Computed values

We ran BEEF-vdW on a neutral missing copper atom in intermetallic Y<sub>3</sub>CuAl<sub>3</sub> (P-1) (28 atoms/cell) and found that its electronic DOS in a window of about ±0.4 eV centered on the Fermi energy is 0.915 states/eV per atom. We ran DFT-PBEsol on a neutral missing yttrium atom in magnesium yttrium aluminum nitride MgY<sub>2</sub>AlN (P4/mmm) (30 atoms/cell) and found that its electronic DOS in a window of about ±0.4 eV centered on the Fermi energy is 0.470 states/eV per atom. We ran DFT (LDA) on intermetallic Pt<sub>4</sub>Au<sub>3</sub> (R-3m) and found that its electronic DOS in a window of about ±0.4 eV centered on the Fermi energy is 0.995 states/eV per atom. We ran N12 on a neutral He interstitial in MgY2Rh (P4/mmm) (32-atom cell) and found that its electronic DOS in a window of about ±0.4 eV centered on the Fermi energy is 0.771 states/eV per atom. When a neutral germanium antisite on the palladium site (next to 2 Ge and 10 Pd) in palladium germanide Pd<sub>8</sub>Ge (I4/mmm) (27 atoms/cell) is calculated with HSE12s, the electronic DOS in a window of about ±0.4 eV centered on the Fermi energy is 0.598 states/eV per atom. When a neutral germanium antisite on the zinc site (site 1 of 2) in Zn<sub>3</sub>GeSb<sub>4</sub> (I-42m) (32 atoms/cell) is calculated with DFT-PBEsol, the electronic DOS in a window of about ±0.4 eV centered on the Fermi energy is 0.387 states/eV per atom. When Mo3RuFe8 (P3m1) is calculated with r2SCAN+rVV10, the electronic DOS in a window of about ±0.4 eV centered on the Fermi energy is 0.902 states/eV per atom, the spin polarization ratio near the Fermi energy is -22.87 % and the highest spin moment of any atom is 2.777 μB. We ran DFT-r2SCAN on ordered Zr<sub>0.8</sub>Ti<sub>0.2</sub>In (P4/mmm) and found that its electronic DOS in a window of about ±0.4 eV centered on the Fermi energy is 0.621 states/eV per atom.